Relaxed structures from a DFT study of Ti on Au's site at the 1/2⟨110⟩ 60° dislocation in Au (Fm-3m)

They can include metastable forms and reference structures, such as a clean host or a free molecule. Learned potentials proposed many of the starting structures, and made any amorphous part.

The defect in the dipole's cell (Au629Ti), relaxed in PBEsol with the first 429 atoms held:
630
Lattice="43.9403 0 -0.7218 1.2405 28.2963 0.7132 0 0 8.6613" pbc="T T T"
Au 36.045 0.956 -0.277
Au 20.598 1.246 -0.286
Au 27.482 3.318 -0.309
Au 32.586 3.256 -0.284
Au 22.343 3.484 -0.265
Au 42.462 10.467 -0.264
Au 44.093 12.923 -0.321
Au 37.706 3.279 -0.156
Au 29.203 5.614 -0.243
Au 34.266 5.583 -0.192
Au 24.117 5.735 -0.234
Au 30.933 7.942 -0.177
Au 25.957 8.037 -0.189
Au 40.888 8.031 -0.162
Au 37.557 10.347 -0.157
Au 39.202 12.779 -0.186
Au 40.848 15.215 -0.201
Au 42.473 17.647 -0.219
Au 41.219 1.049 -0.068
Au 39.33 5.637 -0.109
Au 35.922 7.942 -0.146
Au 42.842 3.41 -0.025
Au 3.418 10.666 0.269
Au 1.867 8.208 0.388
Au 1.799 15.387 0.369
Au 20.11 27.293 0.397
Au 40.818 26.998 0.543
Au 42.774 22.468 0.58
Au 0.494 5.775 0.713
Au 44.384 24.811 0.692
Au 2.457 1.239 0.805
Au 4.097 3.591 0.917
Au 7.662 1.351 1.085
Au 30.035 3.273 1.136
Au 18.012 1.334 1.193
Au 12.848 1.4 1.218
Au 35.143 3.259 1.212
Au 24.919 3.391 1.15
Au 19.751 3.582 1.217
Au 31.735 5.588 1.218
Au 26.666 5.664 1.198
Au 21.545 5.822 1.233
Au 5.761 5.899 1.224
Au 43.357 8.107 1.224
Au 40.011 10.398 1.245
Au 41.647 12.837 1.196
Au 43.294 15.285 1.17
Au 38.634 0.983 1.28
Au 9.334 3.659 1.262
Au 14.542 3.7 1.284
Au 36.798 5.597 1.295
Au 16.305 5.97 1.303
Au 33.429 7.931 1.283
Au 28.44 7.978 1.257
Au 38.409 7.977 1.301
Au 23.492 8.119 1.263
Au 18.646 8.322 1.307
Au 41.597 20.023 1.274
Au 43.805 1.14 1.448
Au 40.27 3.332 1.357
Au 41.872 5.698 1.374
Au 11.007 5.981 1.366
Au 9.122 8.33 1.445
Au 13.89 8.419 1.369
Au 20.42 10.669 1.357
Au 15.572 10.831 1.417
Au 10.721 10.801 1.496
Au 12.356 13.234 1.533
Au 17.24 13.196 1.471
Au 18.917 15.545 1.533
Au 4.005 22.616 1.545
Au 2.067 27.171 1.468
Au 5.866 10.718 1.619
Au 7.485 13.149 1.627
Au 9.132 15.587 1.625
Au 14.023 15.634 1.564
Au 10.79 18.008 1.618
Au 15.715 18.008 1.606
Au 7.477 20.34 1.625
Au 12.456 20.394 1.639
Au 9.081 22.722 1.625
Au 5.604 24.982 1.56
Au 7.237 27.334 1.633
Au 4.296 8.295 1.67
Au 4.246 15.476 1.737
Au 5.88 17.917 1.686
Au 2.531 20.204 1.712
Au 17.445 20.357 1.665
Au 14.144 22.739 1.703
Au 10.732 25.063 1.705
Au 0.971 10.565 1.813
Au 2.598 13.026 1.765
Au 0.98 17.745 1.847
Au 15.841 25.058 1.786
Au 12.407 27.382 1.825
Au 17.54 27.356 1.858
Au 41.772 24.726 1.986
Au 43.414 27.073 2.108
Au 1.488 3.501 2.22
Au 3.093 5.848 2.314
Au 5.052 1.319 2.366
Au 36.045 0.956 2.61
Au 20.598 1.246 2.601
Au 10.262 1.38 2.627
Au 27.482 3.318 2.578
Au 32.586 3.256 2.603
Au 22.343 3.484 2.622
Au 6.723 3.623 2.591
Au 29.203 5.614 2.644
Au 42.462 10.467 2.623
Au 44.093 12.923 2.566
Au 44.024 20.101 2.555
Au 15.429 1.388 2.66
Au 37.706 3.279 2.731
Au 11.938 3.695 2.737
Au 17.148 3.66 2.698
Au 34.266 5.583 2.695
Au 24.117 5.735 2.653
Au 18.942 5.908 2.709
Au 30.933 7.942 2.711
Au 35.922 7.942 2.741
Au 25.957 8.037 2.698
Au 40.888 8.031 2.725
Au 21.054 8.219 2.725
Au 37.557 10.347 2.73
Au 39.202 12.779 2.701
Au 40.848 15.215 2.687
Au 42.473 17.647 2.668
Au 41.219 1.049 2.819
Au 39.33 5.637 2.779
Au 8.383 5.939 2.796
Au 13.651 5.997 2.784
Au 11.514 8.386 2.846
Au 16.263 8.397 2.781
Au 22.843 10.556 2.78
Au 17.998 10.77 2.828
Au 42.842 3.41 2.863
Au 13.146 10.839 2.897
Au 19.678 13.114 2.891
Au 14.798 13.238 2.943
Au 1.439 22.538 2.922
Au 3.031 24.902 2.941
Au 6.713 8.3 2.967
Au 8.297 10.752 2.992
Au 9.92 13.196 3.019
Au 11.576 15.624 3.033
Au 16.472 15.608 2.99
Au 18.173 17.963 3.049
Au 6.548 22.679 3.028
Au 4.653 27.264 2.984
Au 5.044 13.1 3.134
Au 6.69 15.538 3.118
Au 8.333 17.971 3.086
Au 13.252 18.023 3.052
Au 4.998 20.283 3.091
Au 9.963 20.378 3.069
Au 14.952 20.387 3.098
Au 11.613 22.74 3.112
Au 8.168 25.039 3.072
Au 3.418 10.666 3.156
Au 3.428 17.845 3.199
Au 16.676 22.719 3.165
Au 18.393 25.019 3.232
Au 13.289 25.069 3.204
Au 9.827 27.364 3.191
Au 1.867 8.208 3.275
Au 1.799 15.387 3.256
Au 20.11 27.293 3.284
Au 14.975 27.384 3.3
Au 40.818 26.998 3.43
Au 42.774 22.468 3.467
Au 0.494 5.775 3.6
Au 44.384 24.811 3.579
Au 2.457 1.239 3.692
Au 4.097 3.591 3.804
Au 7.662 1.351 3.972
Au 30.035 3.273 4.023
Au 24.919 3.391 4.037
Au 18.012 1.334 4.08
Au 12.848 1.4 4.105
Au 35.143 3.259 4.099
Au 19.751 3.582 4.104
Au 9.334 3.659 4.149
Au 31.735 5.588 4.105
Au 26.666 5.664 4.085
Au 21.545 5.822 4.12
Au 5.761 5.899 4.111
Au 28.44 7.978 4.144
Au 43.357 8.107 4.111
Au 40.011 10.398 4.132
Au 41.647 12.837 4.083
Au 43.294 15.285 4.057
Au 38.634 0.983 4.167
Au 40.27 3.332 4.244
Au 14.542 3.7 4.171
Au 36.798 5.597 4.182
Au 16.305 5.97 4.191
Au 33.429 7.931 4.17
Au 38.409 7.977 4.188
Au 23.492 8.119 4.15
Au 18.646 8.322 4.194
Au 20.42 10.669 4.245
Au 41.597 20.023 4.161
Au 43.805 1.14 4.335
Au 41.872 5.698 4.261
Au 11.007 5.981 4.253
Au 9.122 8.33 4.332
Au 13.89 8.419 4.257
Au 15.572 10.831 4.304
Au 10.721 10.801 4.383
Au 12.356 13.234 4.42
Au 17.24 13.196 4.358
Au 18.917 15.545 4.42
Au 4.005 22.616 4.433
Au 5.604 24.982 4.447
Au 2.067 27.171 4.355
Au 5.866 10.718 4.506
Au 7.485 13.149 4.514
Au 9.132 15.587 4.512
Au 14.023 15.634 4.451
Au 10.79 18.008 4.505
Au 15.715 18.008 4.493
Au 7.477 20.34 4.512
Au 12.456 20.394 4.526
Au 9.081 22.722 4.512
Au 7.237 27.334 4.52
Au 4.296 8.295 4.557
Au 4.246 15.476 4.624
Au 5.88 17.917 4.573
Au 2.531 20.204 4.599
Au 17.445 20.357 4.552
Au 14.144 22.739 4.59
Au 10.732 25.063 4.592
Au 0.971 10.565 4.7
Au 2.598 13.026 4.652
Au 0.98 17.745 4.734
Au 15.841 25.058 4.673
Au 12.407 27.382 4.712
Au 17.54 27.356 4.746
Au 41.772 24.726 4.873
Au 43.414 27.073 4.996
Au 1.488 3.501 5.107
Au 3.093 5.848 5.201
Au 5.052 1.319 5.253
Au 44.024 20.101 5.442
Au 36.045 0.956 5.497
Au 20.598 1.246 5.488
Au 10.262 1.38 5.514
Au 15.429 1.388 5.547
Au 27.482 3.318 5.465
Au 32.586 3.256 5.49
Au 22.343 3.484 5.51
Au 6.723 3.623 5.478
Au 29.203 5.614 5.531
Au 24.117 5.735 5.54
Au 42.462 10.467 5.51
Au 44.093 12.923 5.453
Au 37.706 3.279 5.618
Au 11.938 3.695 5.624
Au 17.148 3.66 5.586
Au 34.266 5.583 5.582
Au 18.942 5.908 5.596
Au 30.933 7.942 5.598
Au 35.922 7.942 5.628
Au 25.957 8.037 5.586
Au 40.888 8.031 5.612
Au 21.054 8.219 5.612
Au 37.557 10.347 5.617
Au 39.202 12.779 5.588
Au 40.848 15.215 5.574
Au 42.473 17.647 5.555
Au 41.219 1.049 5.706
Au 39.33 5.637 5.666
Au 8.383 5.94 5.683
Au 13.651 5.997 5.671
Au 11.514 8.386 5.733
Au 16.263 8.397 5.668
Au 22.843 10.556 5.667
Au 17.998 10.77 5.715
Au 42.842 3.41 5.75
Au 13.145 10.839 5.784
Au 19.678 13.114 5.778
Au 14.798 13.238 5.83
Au 1.439 22.538 5.809
Au 3.031 24.902 5.828
Au 6.713 8.3 5.855
Au 8.297 10.752 5.879
Au 9.92 13.196 5.906
Au 11.576 15.624 5.92
Au 16.472 15.608 5.877
Au 13.252 18.023 5.939
Au 18.173 17.963 5.936
Au 6.548 22.679 5.916
Au 4.653 27.264 5.871
Au 3.418 10.666 6.043
Au 5.044 13.1 6.021
Au 6.69 15.538 6.005
Au 8.333 17.971 5.973
Au 4.998 20.283 5.978
Au 9.963 20.378 5.956
Au 14.952 20.387 5.985
Au 11.613 22.74 5.999
Au 8.168 25.039 5.959
Au 1.799 15.387 6.143
Au 3.428 17.845 6.086
Au 16.676 22.719 6.052
Au 18.393 25.019 6.119
Au 13.289 25.069 6.091
Au 9.827 27.364 6.078
Au 1.867 8.208 6.162
Au 20.11 27.293 6.171
Au 14.975 27.384 6.187
Au 40.818 26.998 6.317
Au 42.774 22.468 6.354
Au 0.494 5.775 6.487
Au 44.384 24.811 6.466
Au 2.457 1.239 6.579
Au 4.097 3.591 6.692
Au 7.662 1.351 6.859
Au 30.035 3.273 6.91
Au 24.919 3.391 6.925
Au 43.294 15.285 6.944
Au 18.012 1.334 6.968
Au 12.848 1.4 6.992
Au 35.143 3.259 6.987
Au 19.751 3.582 6.991
Au 9.334 3.659 7.037
Au 31.735 5.588 6.992
Au 26.666 5.664 6.973
Au 21.545 5.822 7.007
Au 5.761 5.899 6.998
Au 28.44 7.978 7.031
Au 23.492 8.119 7.038
Au 43.357 8.107 6.999
Au 40.011 10.398 7.019
Au 41.647 12.837 6.971
Au 41.597 20.023 7.048
Au 38.634 0.983 7.053
Au 40.27 3.332 7.131
Au 14.542 3.7 7.058
Au 36.798 5.597 7.069
Au 41.872 5.698 7.149
Au 11.007 5.981 7.14
Au 16.305 5.97 7.078
Au 33.429 7.931 7.057
Au 38.409 7.977 7.075
Au 18.646 8.322 7.081
Au 13.89 8.419 7.144
Au 20.42 10.669 7.131
Au 43.805 1.14 7.223
Au 9.122 8.33 7.219
Au 15.572 10.831 7.191
Au 17.24 13.196 7.245
Au 2.067 27.171 7.242
Au 10.721 10.801 7.27
Au 12.356 13.234 7.307
Au 18.917 15.545 7.307
Au 14.023 15.634 7.338
Au 4.005 22.616 7.32
Au 5.604 24.982 7.334
Au 4.296 8.295 7.444
Au 5.866 10.718 7.393
Au 7.485 13.149 7.402
Au 9.132 15.587 7.399
Au 10.79 18.008 7.392
Au 15.715 18.008 7.38
Au 7.477 20.34 7.399
Au 12.456 20.394 7.413
Au 17.445 20.357 7.439
Au 9.081 22.722 7.399
Au 7.237 27.334 7.407
Au 2.598 13.026 7.539
Au 4.246 15.476 7.511
Au 5.88 17.917 7.461
Au 2.531 20.204 7.486
Au 14.144 22.739 7.477
Au 10.732 25.063 7.479
Au 0.971 10.565 7.586
Au 0.98 17.745 7.621
Au 15.841 25.058 7.56
Au 12.407 27.382 7.599
Au 17.54 27.356 7.633
Au 41.772 24.726 7.76
Au 43.414 27.073 7.883
Au 1.488 3.502 7.994
Au 5.052 1.319 8.14
Au 3.093 5.848 8.088
Au 44.024 20.101 8.33
Au 10.262 1.38 8.401
Au 15.429 1.388 8.434
Au 6.723 3.623 8.365
Au 11.938 3.695 8.511
Au 17.148 3.66 8.472
Au 18.942 5.908 8.483
Au 21.054 8.219 8.499
Au 8.383 5.939 8.569
Au 13.651 5.997 8.558
Au 11.514 8.386 8.62
Au 16.263 8.397 8.555
Au 22.843 10.556 8.554
Au 17.998 10.77 8.602
Au 6.713 8.3 8.741
Au 13.146 10.839 8.671
Au 19.678 13.114 8.665
Au 14.798 13.238 8.717
Au 1.439 22.538 8.695
Au 3.031 24.902 8.715
Au 8.297 10.752 8.766
Au 9.92 13.196 8.793
Au 11.576 15.624 8.807
Au 16.472 15.608 8.764
Au 13.252 18.023 8.826
Au 18.173 17.963 8.823
Au 9.963 20.378 8.843
Au 6.548 22.679 8.802
Au 8.168 25.039 8.846
Au 4.653 27.264 8.757
Au 5.044 13.1 8.908
Au 6.69 15.538 8.892
Au 8.333 17.971 8.86
Au 4.998 20.283 8.865
Au 14.952 20.387 8.872
Au 11.613 22.74 8.886
Au 16.676 22.719 8.939
Au 3.428 17.845 8.973
Au 18.393 25.019 9.006
Au 13.289 25.069 8.977
Au 9.827 27.364 8.965
Au 14.975 27.384 9.074
Au 30.897 0.94 -0.379
Au 25.767 1.044 -0.36
Au 32.635 10.305 -0.126
Au 27.718 10.381 -0.125
Au 29.418 12.734 -0.063
Au 34.315 12.694 -0.103
Au 35.973 15.122 -0.088
Au 37.6 17.567 -0.062
Au 24.54 12.899 -0.034
Au 31.092 15.1 -0.012
Au 26.223 15.254 0.037
Au 32.77 17.465 0.029
Au 39.179 20.025 -0.031
Au 21.357 15.454 0.075
Au 27.929 17.644 0.1
Au 23.06 17.794 0.144
Ti 29.677 19.927 0.134
Au 34.389 19.928 0.081
Au 32.128 22.316 0.147
Au 37.477 22.382 0.12
Au 24.866 20.132 0.196
Au 19.938 20.3 0.223
Au 26.883 22.453 0.215
Au 33.895 24.605 0.184
Au 28.718 24.661 0.223
Au 21.752 22.604 0.27
Au 39.14 24.698 0.315
Au 23.522 24.862 0.302
Au 30.439 26.937 0.264
Au 35.595 26.932 0.287
Au 25.272 27.102 0.323
Au 33.463 0.938 1.09
Au 28.334 0.978 1.065
Au 23.184 1.144 1.117
Au 30.172 10.327 1.318
Au 35.1 10.311 1.309
Au 25.276 10.458 1.324
Au 36.76 12.731 1.305
Au 38.408 15.169 1.305
Au 40.027 17.6 1.315
Au 31.865 12.696 1.365
Au 26.977 12.809 1.392
Au 22.111 13.008 1.427
Au 33.536 15.08 1.4
Au 35.182 17.514 1.436
Au 28.654 15.166 1.453
Au 23.789 15.347 1.5
Au 30.326 17.537 1.501
Au 32.001 19.893 1.537
Au 36.775 19.991 1.487
Au 25.488 17.689 1.567
Au 20.621 17.888 1.599
Au 27.309 20.039 1.588
Au 29.516 22.301 1.593
Au 34.842 22.336 1.556
Au 31.298 24.611 1.648
Au 22.412 20.223 1.659
Au 40.105 22.423 1.674
Au 24.311 22.521 1.693
Au 19.21 22.672 1.725
Au 36.523 24.658 1.651
Au 26.109 24.769 1.709
Au 33.014 26.915 1.7
Au 27.862 26.998 1.73
Au 20.951 24.951 1.774
Au 38.201 26.967 1.824
Au 22.687 27.202 1.807
Au 30.899 0.941 2.506
Au 25.763 1.052 2.523
Au 32.636 10.301 2.759
Au 27.718 10.379 2.762
Au 29.417 12.735 2.822
Au 34.315 12.694 2.785
Au 35.974 15.119 2.8
Au 37.601 17.567 2.828
Au 24.541 12.897 2.852
Au 31.093 15.091 2.876
Au 26.218 15.237 2.923
Au 32.752 17.48 2.918
Au 39.188 20.024 2.851
Au 21.355 15.454 2.962
Au 27.896 17.571 2.996
Au 23.059 17.793 3.029
Au 29.662 19.924 2.992
Au 34.397 19.929 2.974
Au 32.222 22.324 3.033
Au 37.484 22.384 3.006
Au 24.857 20.13 3.086
Au 19.928 20.298 3.106
Au 26.905 22.434 3.102
Au 33.922 24.624 3.071
Au 28.712 24.669 3.115
Au 30.438 26.939 3.149
Au 21.752 22.603 3.159
Au 39.144 24.699 3.203
Au 23.521 24.863 3.189
Au 35.601 26.939 3.174
Au 25.271 27.102 3.21
Au 33.464 0.94 3.979
Au 28.336 0.975 3.952
Au 23.183 1.147 4.004
Au 30.172 10.326 4.204
Au 35.099 10.311 4.196
Au 25.274 10.455 4.211
Au 36.76 12.73 4.192
Au 38.409 15.168 4.192
Au 40.03 17.601 4.202
Au 31.867 12.682 4.253
Au 26.975 12.799 4.281
Au 22.11 13.007 4.314
Au 28.656 15.141 4.345
Au 33.533 15.086 4.285
Au 35.175 17.516 4.32
Au 23.787 15.344 4.388
Au 30.328 17.503 4.401
Au 32.016 19.902 4.446
Au 36.797 19.99 4.371
Au 34.865 22.339 4.445
Au 25.476 17.687 4.457
Au 20.624 17.888 4.487
Au 27.281 20.026 4.496
Au 22.39 20.221 4.545
Au 29.556 22.348 4.502
Au 31.314 24.62 4.528
Au 36.533 24.663 4.538
Au 40.11 22.422 4.562
Au 24.314 22.52 4.576
Au 19.207 22.671 4.611
Au 26.114 24.768 4.591
Au 33.017 26.92 4.589
Au 27.852 27.018 4.617
Au 20.95 24.951 4.661
Au 38.204 26.969 4.712
Au 22.686 27.204 4.694
Au 30.898 0.94 5.395
Au 25.764 1.05 5.419
Au 32.636 10.298 5.651
Au 27.717 10.377 5.65
Au 29.417 12.729 5.713
Au 34.314 12.696 5.67
Au 24.542 12.897 5.741
Au 35.974 15.121 5.685
Au 37.6 17.568 5.71
Au 39.188 20.027 5.748
Au 31.093 15.094 5.762
Au 26.219 15.238 5.812
Au 21.357 15.453 5.85
Au 32.751 17.483 5.81
Au 34.397 19.929 5.848
Au 27.9 17.572 5.866
Au 23.059 17.795 5.921
Au 29.655 19.934 5.947
Au 32.224 22.326 5.914
Au 37.483 22.384 5.894
Au 24.856 20.131 5.965
Au 19.929 20.299 6.002
Au 26.897 22.438 5.977
Au 21.751 22.603 6.042
Au 33.924 24.626 5.96
Au 28.712 24.67 5.991
Au 30.438 26.938 6.039
Au 39.143 24.699 6.091
Au 23.522 24.863 6.074
Au 35.602 26.939 6.063
Au 25.27 27.102 6.096
Au 28.334 0.977 6.839
Au 33.464 0.938 6.866
Au 23.184 1.144 6.891
Au 30.173 10.325 7.093
Au 35.1 10.313 7.083
Au 25.275 10.457 7.099
Au 31.865 12.695 7.138
Au 36.76 12.732 7.08
Au 38.408 15.169 7.078
Au 40.027 17.601 7.089
Au 26.976 12.807 7.17
Au 22.111 13.008 7.201
Au 33.536 15.082 7.17
Au 28.655 15.159 7.236
Au 35.182 17.515 7.203
Au 23.791 15.349 7.276
Au 30.325 17.536 7.303
Au 25.491 17.694 7.346
Au 36.775 19.991 7.257
Au 34.843 22.337 7.336
Au 20.622 17.888 7.375
Au 32.001 19.905 7.352
Au 27.31 20.055 7.403
Au 22.413 20.223 7.431
Au 29.507 22.304 7.41
Au 40.105 22.421 7.449
Au 31.297 24.61 7.408
Au 36.522 24.658 7.428
Au 24.309 22.522 7.462
Au 19.21 22.672 7.498
Au 26.107 24.77 7.478
Au 20.951 24.951 7.548
Au 33.013 26.914 7.478
Au 27.862 26.997 7.503
Au 38.2 26.967 7.6
Au 22.686 27.202 7.581
